monoclinic RuAsTe (P2$_{1}$/c, #14), Sb incorporated on the Te sublattice, under the most favorable growth conditions for the defect by r2SCAN with HSE06 band edges -> formation energy with Fermi level at valence band top (charge 0) 0.89 eV, formation energy with Fermi level at valence band top (charge -1) 0.93 eV
Ba3InCl3F6 (P63/m), (31-40) surface, ending in 2 Cl over BaCl (out of BaClF6), 2 F (out of BaClF6), Ba, Ba, In, 2 Cl, BaClF4 (out of BaClF6), 6 F (out of BaClF6) and Ba by r²SCAN -> surface energy 0.3 J/m²